1. alpha-BaZrP₂O₈, O-site S (site 2 of 3), 1 in 32: SevenNet-l3i5+D3(BJ) (machine-learned potential) energy of substitution 2.65 eV
2. ordered In₀.₂₅Al₀.₇₅As₀.₅Sb₀.₅ (Cm, No. 8), In-site Hg, 1 in 4: PBEsol energy of substitution 0.88 eV
3. magnesium scandium indium sulfide (MgScInS₄) (Imma, No. 74), S-site As (next to 1 In, 2 Mg and 1 Sc), 1 in 16: r²SCAN energy of substitution 2.90 eV
4. indium selenide (In₃Se₄) (R3̄m, No. 166), In-site Pt (6-fold site), 1 in 12: PET-OMat-S (machine-learned potential) (remark: doubtful: it includes the strain energy of another functional's geometry) energy of substitution 0.25 eV
5. anti-NiAs-type NbN, Nb-site Cu, 1 in 18: r²SCAN energy of substitution 3.60 eV
6. intermetallic Sr₂Ir₃AgSn₄ (P4̄m2, No. 115), Ag-site Cu, 1 in 4: PBEsol energy of substitution 0.01 eV
7. intermetallic CoPtNi₂Al₂ (P4mm, No. 99), Co-site Cu, 1 in 4: HSE06 (remark: doubtful: it includes the strain energy of another functional's geometry) energy of substitution -0.05 eV
8. zirconium tantalum carbide (ZrTa₃C₄) (Pmmm, No. 47), Zr-site Sc, 1 in 4: mBEEF (remark: doubtful: it includes the strain energy of another functional's geometry) energy of substitution -0.09 eV